Crystal, Symmetry, Functional, Average volume per atom [Å^3/atom]
CrCoIr2, "Pmm2, No. 25", DFT-r2SCAN, 13.0
CsK2RhCl6, "Pmmn, No. 59", r2SCAN+rVV10, 33.0
C24H36N2NiO8, P1, r2SCAN+rVV10, 8.6
KNa3TiO4, "P-1, No. 2", DFT-r2SCAN, 15.7
CsAgScCl6, "C2, No. 5", r2SCAN+rVV10, 32.1
BaCu2Al2, I4/mmm, DFT-r2SCAN, 21.6
IrCl4F6, "P2_1/c, No. 14", r2SCAN+rVV10, 18.1
LaY2Pd, "Pnma, No. 62", DFT-r2SCAN, 29.9
NbIr5Al4, "P4/mmm, No. 123", DFT-r2SCAN, 13.9
LaMnS3, "Pnma, No. 62", DFT-r2SCAN, 20.3
K2UPuO6, Fm-3m, r2SCAN+U, 16.0
LaRhIr, "Imma, No. 74", DFT-r2SCAN, 18.9